Calculated properties

## SrSn2As2 (No. 166)
LDA results
theoretical bandgap: 0.00 eV

## (10-10) Mg5Bi surface (No. 189), 19.2 Å film
HSE06 results
theoretical bandgap: 0.00 eV

## (11-20) Ti2RhC surface (No. 166), 5.9 Å film
HSE12 results
theoretical bandgap: 0.00 eV

## RuGeSi (No. 129)
MS2 results
theoretical bandgap: 0.00 eV